First-principles data

GGA-PBEsol predicts that Sr2CrN3 in P-1 has a conduction-band effective mass of 1.22 m_0.
GGA-PBEsol gives Cd<sub>3</sub>S<sub>2</sub>Se in P3m1, trigonal (-2% biaxial strain in the (10-10) plane) a conduction-band effective mass of 0.10 m_0.
PBE+D3(BJ) predicts that HfSnS4 in P3m1 (+2% biaxial strain in the (0001) plane, other dimensions held) has a conduction-band effective mass of 0.60 m_0.
GGA-PBE predicts that LaBi2FeO6 in R3 (remark: doubtful) has a conduction-band effective mass of 3.69 m_0.
GGA-PBEsol predicts that ScAlSi<sub>2</sub>O<sub>7</sub> in C2, monoclinic has a conduction-band effective mass of 1.50 m_0.
GGA-PBEsol predicts that PbMgSeTe in P3m1, trigonal (at 4.5 GPa) (remark: doubtful) has a conduction-band effective mass of 0.43 m_0.
PBE+D3 predicts that Al<sub>2</sub>AsSb in R3m, rhombohedral has a conduction-band effective mass of 0.08 m_0.
GFN1-xTB (tight binding) gives GeSi<sub>7</sub> in R3m, rhombohedral (-1% biaxial strain in the (0001) plane) a conduction-band effective mass of 0.33 m_0.
MS2 gives LiCuIn<sub>2</sub>Se<sub>4</sub> in I-4, tetragonal (-1.5% biaxial strain in the (001) plane) a conduction-band effective mass of 0.11 m_0.
GGA-PBEsol gives Sn<sub>4</sub>S<sub>5</sub>Se<sub>3</sub> in Cm, monoclinic (-3% biaxial strain in the (001) plane) a conduction-band effective mass of 0.36 m_0.
rev-vdW-DF2 predicts that GeBiSb3S7 in P3m1 has a conduction-band effective mass of 0.21 m_0.
Experimentally, ZnSe (F-43m) has an electron mass of 0.134 m_e. LDA gives wurtzite zinc selenide in P6<sub>3</sub>mc, hexagonal a conduction-band effective mass of 0.09 m_0.
LDA predicts that CsBa<sub>2</sub>PI<sub>2</sub> in P-6m2, hexagonal (+2.25% shear strain between [0001] and [11-20]) has a conduction-band effective mass of 0.37 m_0.
GGA-PBE gives Rb<sub>4</sub>PdPtC<sub>4</sub> in C2/m, monoclinic (remark: doubtful) a conduction-band effective mass of 0.35 m_0.
GGA-PBEsol gives InAl<sub>4</sub>Sb<sub>5</sub> in R3m, rhombohedral (at 3 GPa) (remark: doubtful: two programs disagree under PBEsol) a conduction-band effective mass of 0.33 m_0.
GGA-PBEsol predicts that Pb<sub>2</sub>HfTiO<sub>6</sub> in P4/mmm, tetragonal (remark: doubtful) has a conduction-band effective mass of 0.73 m_0.
optB86b-vdW predicts that KCaLuH<sub>6</sub> in P-6m2, hexagonal (remark: doubtful) has a conduction-band effective mass of 0.71 m_0.
GGA-PBE predicts that Y<sub>2</sub>ScInN<sub>4</sub> in Pmmm, orthorhombic (+4.5% shear strain between [100] and [010]) has a conduction-band effective mass of 0.19 m_0.
LDA gives LiAuI<sub>4</sub> in P2<sub>1</sub>/c, monoclinic (+0.5% biaxial strain in the (001) plane) a conduction-band effective mass of 0.52 m_0.
GFN1-xTB (tight binding) predicts that MoWS<sub>4</sub> in C2/m, monoclinic (+1% biaxial strain in the (100) plane) has a conduction-band effective mass of 0.76 m_0.
GGA-PBE gives InAl<sub>3</sub>P<sub>2</sub>As<sub>2</sub> in R3m, rhombohedral a conduction-band effective mass of 0.34 m_0.
GGA-PBEsol gives Li<sub>4</sub>GeCO<sub>6</sub> in C2, monoclinic (at 16 GPa) a conduction-band effective mass of 1.49 m_0.
r²SCAN predicts that HZO (HfZrO<sub>4</sub>) in Pc, monoclinic (+1% biaxial strain in the (100) plane) has a conduction-band effective mass of 1.29 m_0.
GGA-PBEsol gives an ultrathin sheet of WMoO<sub>6</sub> (-1% biaxial strain in its plane) a conduction-band effective mass of 0.41 m_0.
GGA-PBE gives HfSi<sub>2</sub>O<sub>6</sub> in C2, monoclinic a conduction-band effective mass of 0.56 m_0.
GGA-PBEsol gives Ba<sub>4</sub>PbSn<sub>5</sub>O<sub>15</sub> in P4/mmm, tetragonal a conduction-band effective mass of 0.19 m_0.
GGA-PBEsol predicts that Sr<sub>2</sub>TiN<sub>2</sub>F<sub>2</sub> in I4/mmm, tetragonal (at 10 GPa) (remark: doubtful) has a conduction-band effective mass of 0.11 m_0.
LDA+U predicts that BaTiV2O8 in I-4m2 has a conduction-band effective mass of 1.22 m_0.
WC predicts that tetragonal bismuth oxyiodide has a conduction-band effective mass of 0.26 m_0.
GGA-PBEsol gives Zn<sub>2</sub>HfSnO<sub>6</sub> in R3, rhombohedral (+2.4% biaxial strain in the (11-20) plane, other dimensions held) a conduction-band effective mass of 0.29 m_0.
Experiment gives unstrained InGaZnO4 (amorphous) an electron mass of 0.34 m_e. GGA-PBE predicts that InGaZnO4 in R3m (+1% biaxial strain in the (0001) plane) has a conduction-band effective mass of 0.17 m_0.
AM05 predicts that In2ScAlN4 in Cm has a conduction-band effective mass of 0.20 m_0.